PBEsol predicts that CuNi5Sb2 (R-3m, rhombohedral) has a lowest q = 0 optical phonon frequency ν_opt (minus sign if imaginary) of 61.04 cm-1.
RPA@r²SCAN predicts that InPS2 (R-3m, rhombohedral) has an E_f of -0.1 eV/atom.